DFT results

r²SCAN run on beta-silicon nitride in P6_3/m, pair made of a Hf-on-Si substitution and a N monovacancy, N sublattice position coordinated by 3 Si atoms, mean separation 1.74 Å, total spin magnetization 0 μB (charge state -1), 1 μB (charge state -2), metastable state of the -1 defect (remark: such energies were too low in their lab check) finished: vertical emission energy if radiative (electron capture at charge -1) = 0.43 eV, vertical photoionization energy (electron release from charge -2) = 1.74 eV, vertical emission energy if radiative (hole capture at charge -2) = 3.25 eV, vertical photoionization energy (hole release from charge -1) = 4.55 eV
HISS run on 4H-SiC in P63mc, Be on Si's site next to Mg on Si's site, on the hexagonal site of Si and the hexagonal site of Si, net spin 1 μB at charge -1 and 0 μB at charge -2, in a metastable form at charge -2 (remark: the spin is unsure; such values missed their lab check) finished: vertical emission energy if radiative (electron capture at charge -1) = 1.78 eV, vertical photoionization energy (electron release from charge -2) = 2.74 eV, vertical emission energy if radiative (hole capture at charge -2) = 0.94 eV, vertical photoionization energy (hole release from charge -1) = 1.90 eV
DD-r2SCAN run on monoclinic gallium(III) oxide, pair made of a S-on-O substitution and a Ga monovacancy, Ga site: 4-fold O coordination, mean distance 1.84 Å, O site: 3-fold Ga coordination, mean distance 1.87 Å, net moment 0 μB (q = +3) and 1 μB (q = +2) (remark: it has rearranged away from the named sites; the same atoms are lower as another defect; one charge is never the lowest (negative U); the host also self-traps holes; such values missed their lab check) finished: vertical emission energy if radiative (hole capture at charge +2) = 2.40 eV
HSE06 run on monoclinic hafnia in P2_1/c, pair made of a Zr-on-Hf substitution and a Zr-on-Hf substitution, spin state with total moment 0 μB for defect charge 0 and 1 μB for defect charge -1 (remark: the host also self-traps holes; such energies were too low in their lab check) finished: vertical emission energy if radiative (hole capture at charge -1) = 4.57 eV
r²SCAN run on diamond (carbon), pair made of a substitutional Be impurity and H in an interstitial position, spin state with total moment 1 μB for defect charge 0 and 0 μB for defect charge -1 (remark: such energies were too low in their lab check) finished: vertical emission energy if radiative (electron capture at charge 0) = 3.67 eV, vertical photoionization energy (electron release from charge -1) = 3.98 eV, vertical emission energy if radiative (hole capture at charge -1) = 0.38 eV, vertical photoionization energy (hole release from charge 0) = 0.69 eV
HSE06 run on tetragonal germania, Ni-on-Ge substitution, spin state with total moment 0 μB for defect charge 0 and 1 μB for defect charge -1 (remark: such energies were too low in their lab check) finished: vertical emission energy if radiative (electron capture at charge 0) = 1.61 eV, vertical photoionization energy (electron release from charge -1) = 3.55 eV, vertical emission energy if radiative (hole capture at charge -1) = 0.22 eV, vertical photoionization energy (hole release from charge 0) = 2.16 eV
DD-r2SCAN run on alpha-Al2O3 in R-3c, interstitial N, net spin 1 μB at charge 0 and 0 μB at charge -1, in a metastable form at charge -1 (remark: such values missed their lab check) finished: vertical emission energy if radiative (electron capture at charge 0) = 3.38 eV, vertical photoionization energy (electron release from charge -1) = 6.85 eV, vertical emission energy if radiative (hole capture at charge -1) = 3.30 eV, vertical photoionization energy (hole release from charge 0) = 6.77 eV
HISS run on GaN (gallium nitride), pair made of a Mn-on-Ga substitution and a N monovacancy, N↑ − N↓ equivalent to 4 μB at q = +1 and 5 μB at q = 0, higher-lying local minimum at q = +1 (remark: such values missed their lab check) finished: vertical emission energy if radiative (electron capture at charge +1) = 2.28 eV, vertical photoionization energy (electron release from charge 0) = 3.62 eV, vertical emission energy if radiative (hole capture at charge 0) = 0.43 eV, vertical photoionization energy (hole release from charge +1) = 1.77 eV
DD-r2SCAN run on HfSiO4 in I41/amd, N on O's site, net spin 0 μB at charge +1 and 1 μB at charge 0 (remark: one charge is never the lowest (negative U); the same atoms are lower as another defect; the spin is unsure; a lower electronic state was found; such values missed their lab check) finished: vertical emission energy if radiative (electron capture at charge +1) = 1.43 eV, vertical photoionization energy (hole release from charge +1) = 7.16 eV
HSE06 run on ordered Hf0.5Zr0.5O2 in Pc, Ti-on-Hf substitution, spin state with total moment 0 μB for defect charge 0 and 1 μB for defect charge -1 (remark: such energies were too low in their lab check) finished: vertical emission energy if radiative (electron capture at charge 0) = 0.79 eV, vertical photoionization energy (electron release from charge -1) = 2.99 eV
DD-r2SCAN run on GaAs (gallium arsenide), Bi-on-Ga substitution, spin state with total moment 1 μB for defect charge +1 and 0 μB for defect charge 0 (remark: such values missed their lab check) finished: vertical emission energy if radiative (electron capture at charge +1) = 0.48 eV, vertical photoionization energy (electron release from charge 0) = 0.69 eV, vertical emission energy if radiative (hole capture at charge 0) = 0.66 eV, vertical photoionization energy (hole release from charge +1) = 0.86 eV
DD-r2SCAN run on monoclinic zirconium dioxide in P2_1/c, Ag-on-Zr substitution, N↑ − N↓ equivalent to 1 μB at q = +2 and 0 μB at q = +1, higher-lying local minimum at q = +1 (remark: the same atoms are lower as another defect; such values missed their lab check) finished: vertical emission energy if radiative (electron capture at charge +2) = 4.04 eV